We ran r2SCAN+rVV10//rev-vdW-DF2 on the reaction Mo(C2H5)I3* → MoI3* + C2H5* on Mo(110) (remark: this method puts whole depositions too far uphill; a bond is so stretched that an adsorbate may be little more than its pieces) and found that its reaction energy (each species adsorbed separately) is -0.51 eV.